monoclinic Ga₂Ir₄La₃ (C2/m, No. 12) | DFT-r2SCAN | density of states at the Fermi level with spin-orbit coupling 0.60 per eV per atom
tetragonal Re₃Tb₂Si₅ (P4/mnc, No. 128) | DFT-r2SCAN | density of states at the Fermi level with spin-orbit coupling 0.36 per eV per atom
tetragonal Fe₃TaTi₂ (P4/mmm, No. 123) | DFT-r2SCAN | density of states at the Fermi level with spin-orbit coupling 0.48 per eV per atom | E_coh (SOC) 5.26 eV per atom
orthorhombic HgPd₂Ca₂ (Immm, No. 71) | DFT-r2SCAN | density of states at the Fermi level with spin-orbit coupling 0.42 per eV per atom
monoclinic GaAu₆Ag₃ (P2₁/m, No. 11) | DFT-r2SCAN | density of states at the Fermi level with spin-orbit coupling 0.29 per eV per atom
rhombohedral Au₃Ni₈Zr (R3m, No. 160) | DFT-r2SCAN | density of states at the Fermi level with spin-orbit coupling 0.73 per eV per atom
LaAu2GaGe (P4/nmm) | DFT-r2SCAN | density of states at the Fermi level with spin-orbit coupling 0.34 per eV per atom
rhombohedral TaZr₃Ca₄N₈ (R3̄m, No. 166) | DFT-r2SCAN | density of states at the Fermi level with spin-orbit coupling 0.13 per eV per atom | E_coh (SOC) 6.13 eV per atom